bare Ru(0001), reaction [C5H6O2]H* + CoCp2 → [C5H6O2]Co(C5H5)* + CpH (CoCp2 = bis(cyclopentadienyl)cobalt) at a full inhibitor layer of acetylacetone (enol) (bound by Hacac → C5H7O2* + ½ H2; 2.5 per nm²), 1.57 nm² cell / r2SCAN+rVV10 / Bader atomic charge of the O atom taking part in the reaction, at the transition state -1.17 e / Bader atomic charge of the H atom taking part in the reaction, at the transition state 0.41 e / Bader atomic charge of the Co atom taking part in the reaction, at the transition state 0.88 e / Bader atomic charge of the C atom taking part in the reaction, at the transition state -0.18 e